## monoclinic CaMnF6 (C2/m)
HSE06 results
calculated bandgap: 5.46 eV

## rhombohedral Zr4MoN5 (R-3m)
PET-OMat-S (machine-learned potential) results
bulk modulus B: 247 GPa